compound; case; functional; remark; avg. Zn–O backbond length, pre-modification (only bonds left intact, raised surface Zn with 3 added Cl attached) [Å]; average post-modification Zn–O bond distance over the unbroken backbonds of lifted surface Zn coordinated to 3 added Cl [Å]
originally adsorbate-free amorphous InGaZnO4 following an uptake of 7.7 HCl per nm²; cell area 1.16 nm²; r²SCAN+rVV10; "a rebuilt layer, which a real surface needn't reach; one patch of a glass that a learned potential made"; 2.209; 1.981